Computed values

We ran LDA on SiSe₂ in P3̄m1, #164 and found that its E − E(P21/c) is 15.99 meV per atom.

When the Fe-Pt-Ni compound Fe₂PtNi₉ in Cmmm, #65 (-1.5% uniaxial strain along [001]) is calculated with PBEsol, the V/N is 11 Å^3/atom.

When the Pd-Co-Al compound Pd₆CoAl₂ in Fmmm, #69 is calculated with SevenNet-0 (machine-learned potential) (remark: doubtful: it relaxed to a cell whose proportions differ from the given one's by over 8%; without LO-TO splitting), the highest phonon wavenumber at q = 0 (without LO–TO splitting) is 267 cm⁻¹.

We ran MACE-MPA-0 (machine-learned potential) on the Sc-Ni-Cu compound Sc₃Ni₂Cu in P3̄m1, #164 (remark: without LO-TO splitting) and found that its highest phonon wavenumber at q = 0 (without LO–TO splitting) is 210 cm⁻¹.

When Cd7BeSeTe7 in R3m is calculated with SevenNet-0 (machine-learned potential) (remark: without LO-TO splitting), the highest phonon wavenumber at q = 0 (without LO–TO splitting) is 439 cm⁻¹.

When ordered Sr₀.₇₅Ca₀.₂₅Ag₂ in C2, #5 (at 2 GPa) is calculated with r2SCAN, the cell length a is 8.840 angstrom, the unit-cell parameter b is 8.135 angstrom, the c lattice constant is 8.855 angstrom, the mass density is 6.720 g/cm³, the mean nearest-neighbor separation is 2.916 angstrom and the minimum first-shell distance around Ag is 2.741 angstrom.

When the W-Cr-Ni compound WCrNi in Imma, #74 (+1% biaxial strain in the (010) plane) is calculated with PET-MAD-S 1.6 (machine-learned potential), the V/N is 13 Å^3/atom.

When the Pt-Zn compound PtZn in Pmmn, #59 (on the lattice of PtAg) is calculated with PBEsol, the DOS within ~0.4 eV of E_F is 0.415 states/eV per atom, the Voigt–Reuss–Hill shear modulus is 29.55 GPa, the VRH-averaged elastic modulus E is 81.22 GPa, the isotropic Poisson ratio (VRH) is 0.374, the polycrystalline longitudinal sound velocity is 3.271 km s⁻¹ and the transverse wave speed c_T in a polycrystalline solid is 1.467 km s⁻¹.